Computed values

harmonic transition-state theory on RPBE//rev-vdW-DF2 run on the reaction CH3CCH* → CH3CC* + H* on Al-terminated RuAl(100) finished: log10 of the backward rate constant in s⁻¹ (300 °C, per site at unit coverages) = 7.7, log10 of the reaction probability per collision from the gas (300 °C) = -2.9